Calculated properties

r2SCAN run on Ti₂FeIr₂AuAl₂ (P4̄m2) finished: ρλ product along the least favorable axis = 17.0 ×10⁻¹⁶ Ω m²
r²SCAN+U+rVV10 run on Mn₃Ga₂Cl₈ (C2/m) finished: hole DOS mass mdh = 3.4 m_0, effective density of states at the valence band edge at 300 K = 1.6e+20 cm⁻³, energy offset ΔE to the next same-spin valence band = 0.02 eV
r2SCAN run on Cu₃Rh₃Se₈ (R3̄m) finished: ρλ product along the least favorable axis = 32.5 ×10⁻¹⁶ Ω m²
r²SCAN shifted to the HSE06 gap run on K₃SrPu₂O₉ (Cm) finished: n(0) = 2.07, electronic contribution to the dielectric constant = 4.27, real part of the complex refractive index at 589 nm = 2.17, static electronic birefringence = 0.061, 589 nm birefringence = 0.080, absorption threshold for vertical transitions at α = 1 μm⁻¹ = 2.60 eV